First-principles data

We ran harmonic transition-state theory on r²SCAN+rVV10//rev-vdW-DF2 on the reaction cyclo[CCHCHCHCH]* → cyclo[CCCHCHCH]* + H* on Rh(211) (remark: the same calculation in rev-vdW-DF2 missed its lab check on barriers; the slab's lower magnetic state isn't used) and found that its log10 of the forward rate constant in s⁻¹ (200 °C) is 4.6, its log10 of the forward rate constant in s⁻¹ (300 °C) is 6.1, its log10 of the forward rate constant in s⁻¹ (400 °C) is 7.2 and its log10 of the backward rate constant in s⁻¹ (300 °C, per site at unit coverages) is 7.4.

We ran harmonic transition-state theory on optB88-vdW//rev-vdW-DF2 on breakdown of CCCC already adsorbed on Si-terminated NbSi₂(101̄2) into CCC* and adsorbed C (remark: the same calculation in rev-vdW-DF2 missed its lab check on barriers; the surface itself rearranges) and found that its log10 of the forward rate constant in s⁻¹ (200 °C) is -1.8, its log10 of the forward rate constant in s⁻¹ (300 °C) is 0.9 and its log10 of the forward rate constant in s⁻¹ (400 °C) is 2.8.